First-principles data

Formula	Theory	Remark	Relative energy of substitutional N, referenced to the most stable N state there [eV]	Excess energy of N on an interstitial site over the most favorable N configuration there [eV]
N diffusion along the Σ3 (110) twist grain boundary in bcc Mo	RPBE	the same calculation in r2SCAN missed its lab check	1.54	0.00
N diffusion along the Σ17 (410)[001] symmetric tilt grain boundary in fcc Cu	RPBE	the same calculation in r2SCAN missed its lab check	0.71	0.00